Simulation summary

## polar o-phase (Pca21) HfO2 (001) film with 8 layers of metal ions and vacuum on both sides, polar axis c, with 1 × (F⁻ added on the positive face and O replaced by F on the negative face) per 26 Å² cell
one-shot HSE06 on r²SCAN+rVV10 orbitals and geometries results
remark: not checked against measurements; the k-mesh can miss a band edge
ionisation energy (polarization's positive face): 7.40 eV
ionisation energy (polarization's negative face): 8.16 eV
electron affinity (polarization's positive face): 2.02 eV
electron affinity (polarization's negative face): 2.78 eV
calculated band gap (counting any surface states): 5.38 eV

## a free-standing (001) film of 6 cation layers cut from polar orthorhombic (Pca21) Hf0.5Zr0.5O2, polar axis c, Hf and Zr in alternate planes, with 3 H2O taken up on each face and 1 × (H⁺ taken off on the positive face and H⁺ added on the negative face) per 26 Å² cell
one-shot HSE06 on r²SCAN+rVV10 orbitals and geometries results
remark: not checked against measurements; some molecules are loosely bound and turn easily; sensitive to the arrangement of H; the k-mesh can miss a band edge
ionisation energy (polarization's positive face): 7.12 eV
ionisation energy (polarization's negative face): 6.18 eV
electron affinity (polarization's positive face): 1.42 eV
electron affinity (polarization's negative face): 0.48 eV
calculated band gap (counting any surface states): 5.70 eV